Computed values

Calculations on Pb4O2SBr2 (C2/m, No. 12) with PBEsol yield an average electron effective mass of 0.25 m_e. With r²SCAN, we obtain for Rb4TeSSe4 (Cm, No. 8) an average electron effective mass of 0.52 m_e. With HSE06, we obtain for Na2BeGeSe4 (I-4) (remark: doubtful) an average electron effective mass of 0.28 m_e. With HSE06, we obtain for NaAlSe2 (I-42d) an average electron effective mass of 0.23 m_e. With rMS-RPBEl, we obtain for FeRbO6I (P312, No. 149) (remark: doubtful) an average electron effective mass of 5.30 m_e. With BEEF-vdW, we obtain for Ga2SiS (I-42d, No. 122) an average electron effective mass of 0.11 m_e. Calculations on GaAl4N5 (Immm) with HSE06 yield an average electron effective mass of 0.49 m_e. With r²SCAN, we obtain for the gold tantalum sulfide Au3TaS4 (P-43m, No. 215) an average electron effective mass of 0.24 m_e. With r2SCAN+D4, we obtain for Al4InP4As (Imm2, No. 44) (remark: doubtful) an average electron effective mass of 0.38 m_e. Calculations on Zr2SSe3 (Pmn2_1, No. 31) with r2SCAN+rVV10 yield an average electron effective mass of 0.63 m_e. Calculations on the thallium zirconium bromide Tl2ZrBr6 (C2/m, No. 12) with r²SCAN yield an average electron effective mass of 1.59 m_e. With rVV10, we obtain for a free-standing 2D crystal of PoHgSe2 (C2/m, No. 12) (2L) an average electron effective mass of 0.40 m_e.